Simulation summary

The initial uptake of tetrakis(dimethylamido)hafnium with no inhibitor on bare W(110) versus hydroxylated hexagonal La2O3(0001), with 10.0 OH per nm² (precursor at 10 Pa) was studied in transition-state theory on rev-vdW-DF2//r2SCAN+rVV10 (no better than guessing on published processes) (remark: this method missed its lab check on sticking probabilities; first steps on ideal surfaces, not a film's selectivity; the slab has a lower form; this approach missed its lab check on selectivity; uptake on W(110) may be too high), where its log10 of the uptake rate on W(110) over that on La2O3 (150 °C) equals 0.0, its log10 of the uptake rate on W(110) over that on La2O3 (250 °C) equals 0.1 and its log10 of the uptake rate on W(110) over that on La2O3 (350 °C) equals 1.4.